Crystal  Space group  System  Functional  Remark  Result
V8Co  I4/mmm  (110) surface, 18.5 Å film  HSE06  -  density of states within about 0.2 eV of the Fermi energy 0.736 states/eV per atom
YZnRhGe2  I-4m2  (100) surface, 4.0 Å film  LDA  -  density of states within about 0.2 eV of the Fermi energy 0.508 states/eV per atom
ε-MoO3  -  substitutional bismuth impurity at the molybdenum site (Bi(Mo)), 12.5% Bi doping  r2SCAN  doubtful: differences from other cells or methods may come from unequal k-meshes, smearings or other settings  largest single-site spin moment (m_max) 0.558 Bohr magnetons
Ge2Si5  Cm  neutral germanium vacancy (V(Ge)) (site 1 of 4), cell size N_atoms = 42  r2SCAN  -  average outward relaxation of the first-neighbor shell around the defect -0.623 Å; maximum atomic displacement in the host lattice 2.175 Å
TaNO  I41md  (110) surface, 9.7 Å film  vdW-DF2  -  ionization energy 6.66 eV
Y5Ru4Ni  P4/mmm  (101) surface, 13.2 Å film  HSE06  doubtful: it includes the strain energy of another functional's geometry  surface formation energy 1.97 J m⁻²
FeSi  -  (110) slab, film thickness ~14 Å  HSE06  -  density of states within about 0.2 eV of the Fermi energy 0.202 states/eV per atom
BaSrPdAg3Ga4  I212121  -  MS0  -  density of states within about 0.4 eV of the Fermi energy 0.509 states/eV per atom
CuAgAl2Te4  I-4  -  r2SCAN+D3(BJ)  -  E_mix (ref. CuAlTe2 and AgAlTe2, both I-42d) 6.823 meV/atom
Al3Ga5C6  Pm  -  HLE16  -  hole effective mass (harmonic mean over directions) 0.509 m_e; median energy of optical transitions 5.379 eV
Mg6Rh2Pd  P-3m1  (10-10) surface plane, 7.8 Å thick layer  r2SCAN  -  average nearest-neighbor distance 2.602 Å; z_max − z_min of the slab's atomic positions 7.207 Å; separation of the closest pair of atoms 2.502 Å
Ti2SnN  P63/mmc  substitutional arsenic impurity at the tin site (As(Sn)), substitution level 1/8  r2SCAN  -  density of states within about 0.4 eV of the Fermi energy 0.632 states/eV per atom
CsPdBr3  C2/c  -  HSE06  -  theoretical minimum direct energy gap 2.359 eV
Ba2RuO2Se2  C2/m  -  HSE06  -  magnetic moment 0.29 μB per atom
Y3NiGa3Si2  P31m  neutral Y vacancy, 27-atom cell, from the pure elements  r2SCAN+rVV10  -  ΔEf 3.31 eV
La6GeTe3S2  C2/m  -  PBEsol  -  lowest optical phonon frequency at Γ (imaginary shown as negative) 69.92 cm-1